{"compound": "V_N near the SiO2/GaN interface on the polar faces of GaN", "system": "GaN side of interface 2, the N-face (000-1) of GaN facing SiO2, 5.9 Å in, 4 Ga neighbours", "method": "TASK", "remark": "one site in one model; not converged with the cell's size; the same calculation in HSE06 missed its lab check", "thermodynamic charge-state transition energy (+3/+1) from the valence band top of GaN [eV]": 0.03}